r²SCAN run on Ti2ZrMoC4 in P2/m finished: density = 6.319 g/cm³, mean distance to the nearest neighbour = 2.187 Å, lattice constant a = 5.416 Å, lattice constant b = 3.131 Å, lattice constant c = 5.431 Å, β of the conventional cell = 109.2 °
GGA-PBEsol run on TiTaNbN3 in I4mm finished: density = 9.927 g/cm³, mean distance to the nearest neighbour = 2.123 Å, lattice constant a = 3.064 Å, lattice constant c = 12.96 Å, mean distance from the N site to its 6 nearest neighbours = 2.165 Å
GGA-PBEsol run on Zn4SSe2Te in C2/m finished: density = 6.371 g/cm³, mean distance to the nearest neighbour = 2.554 Å, lattice constant a = 12.57 Å, lattice constant b = 3.709 Å, lattice constant c = 6.591 Å, β of the conventional cell = 100.7 °
GGA-PBEsol run on ordered Hf0.5Ti0.5 in R-3m finished: density = 9.761 g/cm³, mean distance to the nearest neighbour = 2.993 Å, lattice constant a = 3.024 Å, lattice constant c = 14.58 Å, shortest distance from Ti to another atom = 2.993 Å